Computed values

r²SCAN+rVV10 gives one H2O molecule on free-standing monolayer h-BN with a ten-atom hole (two fused rings) whose 8 rim atoms each carry one H (TS geometry for translocation, relaxed defect not the same on both sides, one termed the upper side) (remark: the molecule can also react with the sheet) a height of its centre of mass above the sheet's mid-plane of -0.31 Å, a radial distance of the mass center from the surface normal through the defect center of 0.24 angstrom, an acute angle between the line from the molecule's O to the mean of its H and the sheet's normal of 46 degrees, a net Bader charge on the molecule of 0.00 e, a shortest O(molecule)–H(sheet) distance of 2.09 angstrom and a shortest distance from the molecule's H to the sheet's H of 2.08 Å.
r²SCAN+rVV10 gives one H2 molecule on free-standing monolayer 1H-MoS2 with one S vacancy in the upper face (in its physisorption well on the upper side) (remark: the molecule can also react with the sheet) a height of its centre of mass above the sheet's mid-plane of 3.81 Å, a radial distance of the mass center from the surface normal through the defect center of 0.02 angstrom, an acute angle between the molecule's axis and the sheet's normal of 24 degrees, a net Bader charge on the molecule of -0.01 e, a shortest H(molecule)–Mo(sheet) distance of 3.83 angstrom and a shortest H(molecule)–S(sheet) distance of 3.49 angstrom.